| Crystal | Case | Functional | Remark | Result |
|---|---|---|---|---|
| amorphous Si3N4 with 4.3 NH2 and 4.3 NH per nm² | reaction Mo(CO)6 → Mo(CO)5* + CO at a full inhibitor layer of 1,2,4-triazole (bound by triazole + NH2* → C2H2N3* + NH3; 3.4 per nm²), 1.16 nm² cell | r²SCAN+rVV10 | one patch of a glass that a learned potential made; the slab has a lower form | d(Mo–N) of the reacting pair at the TS 3.04 Å; d(Mo–C) of the reacting pair at the TS 3.47 Å |
| interstitial hydrogen near the interfaces of a Hf0.5Zr0.5O2/SiO2 bilayer dielectric on Si(001) | 6.5 Å into the Si from interface 1, the upper (001) face of Si against SiO2, bonded to 2 Si at charge +1, bonded to 1 Si at charge -1 | TASK | one site in one model; a metastable level in HSE06; its depth differs with its charge; the same calculation in HSE06 missed its lab check | defect level (+1/0) above EV of silicon 0.71 eV |
| amorphous InGaZnO4 (cooled at 3 K/ps) | In atom (neighbours O at 2.07, 2.08, 2.15, 2.19 and 2.30 Å; nearest metal Ga at 3.04 Å; 4.04 Å from the defect) at an O vacancy (charge +1; the missing O was bonded to 1 In, 1 Ga and 1 Zn; nearest metals Ga at 1.9 Å, In at 2.1 Å, Zn at 2.2 Å, Ga at 3.6 Å and Ga at 3.7 Å) | r²SCAN | a learned potential made the glass; this form is never the stable one in HSE06 | s-orbital spin population in the atom's PAW sphere 0.002 electrons; spin-up minus spin-down p occupancy of the atom's PAW sphere 0.000 electrons; local d spin magnetization in the PAW sphere 0.000 electrons |
| elementary step CH3CH2CH2* + * → CH3CHCH2* + H* on NbSi2(10-12) with Si termination | - | r²SCAN+rVV10//rev-vdW-DF2 | the same calculation in rev-vdW-DF2 missed its lab check | forward activation barrier from the adsorbed reactant 1.55 eV |